First-principles data

Crystal	Symmetry	System	Functional	Heat of formation [eV/atom]	lab value
ZrTaAlC (zirconium tantalum aluminum carbide)	P6̄m2, #187	-	MACE-MPA-0 (machine-learned potential)	-0.62	-
alpha-sodium hydroxide	Cmcm, #63	started as Cmcm	DFT-PBEsol	-1.37	formation enthalpy = -425 kJ/mol (rhombic, 298 K)
C₂Hf₃N₂V	P3m1, #156	-	PET-OMAD-S (machine-learned potential)	-0.80	-
GeO₄Si	I4̄m2, #119	-	DFT-PBEsol	-2.21	-
BeGa₂P₂S	P6̄m2, #187	-	SevenNet-0 (machine-learned potential)	-0.09	-
SrBaZr₂O₆ (strontium barium zirconium oxide)	P4/mmm, #123	-	MACE-MPA-0 (machine-learned potential)	-3.37	-
GaAlP₂ (gallium aluminum phosphide)	R3m, #160	-	PET-OMAD-S (machine-learned potential)	-0.48	-
AsBrCd₂	P3m1, #156	-	PET-OMAD-S+D3(BJ) (machine-learned potential)	-0.25	-
Fe-Mn-Ni compound FeMn₂Ni	P4/mmm, #123	-	MACE-MPA-0 (machine-learned potential)	0.03	-
PbTiO2S	P4/mmm	-	DFT-PBE	-1.73	-
Li2Fe3AsO8	R-3m	-	PBE+U	-1.88	-
Mg-Bi compound Mg₂Bi	P6̄m2, #187	-	DFT (r2SCAN)	0.03	-